DFT results

B2GP-PLYP-D3(BJ)//ωB97X-D3(BJ) predicts that gaseous SeCl3 (name: selenium trichloride) (remark: not checked against measurements) has a vertical IE of 9.44 eV, a first adiabatic ionization energy of 8.09 eV, an E(neutral) − E(anion) with both at the neutral equilibrium geometry of 2.97 eV and an anion vertical detachment energy of 4.19 eV.

PW6B95-D3(BJ)//ωB97X-D3(BJ) gives the MoCl5···Si(O)(OSiH3)2 pre-reactive complex leading to Mo(OSiCl(OSiH3)2)Cl4 in the gas phase (doublet; second reactant: a molecular model of a silanone, which is an Si=O; surface modeled: silica) (remark: not checked against measurements) a relative enthalpy ΔH at 298 K (isolated reactants taken as zero) of -58.8 kJ mol⁻¹.

DFT (r2SCAN) gives an O atom (neighbours Zn at 1.96 Å (which has 3 O), Zn at 2.02 Å (4 O), In at 2.19 Å (6 O), Ga at 2.23 Å (6 O), In at 2.37 Å (4 O); 3.15 Å from the defect) at an O vacancy holding one H (charge 0; as H on metal; the missing O was bonded to 2 Ga and 1 Zn; nearest metals In at 1.9 Å, Zn at 2.2 Å, Ga at 2.7 Å, In at 3.0 Å and Ga at 3.1 Å) in a-In–Ga–Zn–O with cation ratio In:Ga:Zn = 1:1:2 (remark: not checked against measurements; a learned potential made the glass; it may ionize in a larger cell; this form is never the stable one in HSE06) a ¹⁷O a_iso of -98.0 MHz, a smallest-magnitude principal value of the ¹⁷O hyperfine tensor of -81.0 MHz, a principal ¹⁷O hyperfine coupling constant of intermediate magnitude of -82.0 MHz and a ¹⁷O HFC tensor principal value of greatest magnitude of -132 MHz.

PBEsol + Boltzmann transport gives D019 Al3Y(0001) roughened by 0.5 monolayer of its own atoms on random lattice sites (mean of 2 samples, 137 Å² surface cell) (remark: the same calculation in r2SCAN missed its lab check on pure metals) a 1 - p (0 for a specular surface) of 0.722 and a slope of film resistivity versus inverse thickness per surface, thick-film limit of 43.99 μΩ cm nm.

DFT (r2SCAN) gives off-center N_Ru in hexagonal Ru [P6_3/mmc, #194] a relaxation volume in a 216-site supercell of -0.2 Å³, a separation between the defect atom and its nearest Ru neighbour of 1.93 angstrom, a N defect-atom offset from the site center, Δr of 1.04 angstrom and a Bader charge on the N point-defect atom of -0.93 e.

r2SCAN+rVV10 gives the etch step (*N)SiF3 + HF(g) + NH3(g) → *NH + NH3(g) + SiF4(g) (HF breaking the last Si-N back bond, with NH3 as the proton's relay; once the site has reacted with 2 HF) on a-Si3N4 with coverages of 4.3 nm⁻² for F and 4.3 nm⁻² for NH (at the Si that starts bonded to F at 1.57, F at 1.58, F at 1.58 and N at 1.67 Å, whose 1.67 Å bond breaks, 1.16 nm² cell) (remark: its edge-sharing tetrahedra may be unusually reactive; one patch of a glass that a learned potential made; one site of one small amorphous model; the surface is metastable, as it has a lower form) a vacuum-referenced energy of the slab's highest occupied state after reaction and desorption of any volatile product of -5.73 eV, a slab LUMO energy vs. vacuum after reaction, with any gas-phase product removed of -1.52 eV and a dipole moment change Δμz per cell (z pointing out of the surface, after minus before the step, any volatile product removed) of 0.30 e Å.

RPBE on r2SCAN geometries predicts that the recoil ejection of Br from the surface of Br/Cu(111) at a coverage of 9.1 atoms/nm² (kick along the outward normal to the Br atom, which has 1 Br-Cu bond to the surface and is outermost, 0.66 nm² cell at 0 K) (remark: the same calculation in r2SCAN missed its lab check on differences between elements' cohesive energies) has an energy to remove a neutral Br atom to infinity without relaxation of 1.98 eV.

scalar-relativistic r2SCAN predicts that a neutral O atom interacting with a neutral Cu atom in vacuum (lowest electronic state found, head-on collision, by centre-of-mass energy) (remark: not checked against measurements) has a turning-point distance for a collision energy of 1000 eV of 0.3861 angstrom and a turning-point distance for a collision energy of 3000 eV of 0.2426 angstrom.

DFT (LDA) gives polar orthorhombic ZrO2 with both Si substitution (6.25% of cation sites) and uncompensated O-site vacancies (1.56% of O sites) (stress-free, one quasi-random Zr30Si2O63 cell, uniform polarization reversal through the tetragonal structure) (remark: the same calculation in r2SCAN+rVV10 missed its lab check; real films switch at far lower fields) a theoretical intrinsic coercivity from the steepest slope of the polarization-reversal path, forward of 24.3 MV/cm and an intrinsic Ec from the steepest slope of the path (backward) of 12.9 MV/cm.

harmonic transition-state theory on RPBE//rev-vdW-DF2 predicts that hfac ligand loss from Ir(hfac)(CO)* to give Ir(CO)* and hfac* on Ir(111) (hfac: hexafluoroacetylacetonate) (remark: DFT didn't follow the whole path) has a 200 °C forward rate constant, log10(k/s⁻¹) of 5.1, a 300 °C forward rate constant, log10(k/s⁻¹) of 6.4, a 400 °C forward rate constant, log10(k/s⁻¹) of 7.4 and a log10 kb (s⁻¹ per site, unit coverages) at 300 °C of 8.9.

HSE06 on r2SCAN geometries gives a Zn atom (bonded to 5 O; to 4 O without the defect; 2.70 Å from the defect) at interstitial H (charge +1; as a hydroxyl; nearest metals Ga at 2.3 Å, Zn at 2.4 Å, Zn at 2.7 Å, Zn at 2.7 Å and Ga at 3.2 Å) in a-In–Ga–Zn–O with cation ratio In:Ga:Zn = 1:3:2 (remark: such values missed their lab check; a learned potential made the glass) a ⁶⁷Zn quadrupole coupling constant (C_Q) of 15.2 MHz.

r2SCAN ΔSCF predicts that a substitutional Ag impurity at the In site in bixbyite In2O3 (charge 0, on the In site with 6 O at 2.13 to 2.23 Å, atom: O with 1 Ag at 2.00 Å and 3 In at 2.22 to 2.25 Å, 2.0 Å from the defect) (remark: such values missed their lab check) has an O 1s BE shift vs. pristine crystal of 0.22 eV, an initial-state O 1s binding-energy shift with respect to the pristine crystal of 0.76 eV and a screening contribution to the O 1s binding-energy shift with respect to the pristine crystal of -0.54 eV.